FeNiRh2Zn2 [P-3m1] | DFT-r2SCAN | enthalpy of formation: -0.34 eV atom⁻¹
PdTaO₄ [Cmmm] | DFT-r2SCAN | enthalpy of formation: -1.91 eV atom⁻¹
orthorhombic IrRu<sub>3</sub>Pt<sub>2</sub>Cu<sub>2</sub>O<sub>16</sub> [Imm2] | DFT-r2SCAN | enthalpy of formation: -0.87 eV atom⁻¹
orthorhombic Ta<sub>2</sub>HfC<sub>2</sub> [Immm] | DFT-r2SCAN | enthalpy of formation: -0.77 eV atom⁻¹